DFT results

1. zinc-blende InP, interstitial copper atom (Cu$_\text{i}$), in the q = +1 charge state: hybrid DFT (HSE06) (remark: rough, as it relaxed to another structure than r2SCAN's; that move may be an artifact of one k-point) nearest-neighbor Cu–P distance 2.52 Å, Cu–P stretching force constant for the nearest P atom 0.8 eV/Å², Cu–P distance (2nd to 4th nearest P atoms) 2.54 Å, bond-stretching force constant between copper and each of its 2nd to 4th closest phosphorus atoms 0.7 eV/Å², nearest-neighbor Cu–In distance (3 In atoms) 3.03 Å, radial force constant k$_r$ between Cu and each of its 3 nearest In neighbours 0.9 eV/Å²